First-principles data

Within a calculation of effective masses (r²SCAN on HSE06's structure, without spin-orbit coupling), Zn₃TeS₂ (space group #9) is found to have a holes' distance to the next band at their edge of 0.16 eV.
Within r²SCAN, the (130) face of Cu₂ZnGeTe₃S (space group #8) is found to have a surface energy of 0.40 J/m².
Within r²SCAN+rVV10, TiSnO4 (space group P-421m) is found to have a bulk modulus of 225 GPa.
AgScW₂O₈ (space group #13) was studied in r²SCAN, where its formation energy equals -2.39 eV per atom.
Within the study of a defect (r²SCAN, against HSE06's band edges), an O vacancy (VO) in Rb₅NdO₄ (space group #61) is found to have a mid-gap formation energy of an O vacancy at the oxygen-poor limit of 0.93 eV.
Within r²SCAN, Mg₂Rh₅SiB₂ (space group #127) is found to have a formation energy of -0.75 eV per atom.
V₆CrGe (space group #200) was studied in r²SCAN, where its volume equals 13.2 Å³ per atom.
The (31̄2̄1) face of Rh₄GaGe₃ (space group #146) was studied in r²SCAN, where its surface energy equals 1.46 J/m².